DFT results

- Sn₅S₃Se₇ (space group P3m1, no. 156): DFT-LDA calculated Eg (direct) 0.759 eV